Simulation summary

formula & system & theory & remark & bond length d(Ta-H) [angstrom] & shortest Ta–Ta bond [angstrom] & upper end of the Ta–Ta bond-length range [angstrom] & shortest Ta–C bond length to the adsorbate [angstrom] & Ta-C bond length to adsorbate (max) [angstrom] \\
\hline
bare (110)-oriented tantalum surface & surface Ta atom (bonded to 2 H and 10 Ta, and to 2 C of the adsorbate; 0.2 Å above the adsorbate-free surface's top heavy atom) beside reacted C2H4 (split into C2H2 (on Ta) and 2 × H (on Ta)), areal coverage of 0.81 per square nanometer & r2SCAN+rVV10 & other products may be lower & 1.99 & 2.86 & 3.37 & 2.36 & 2.37 \\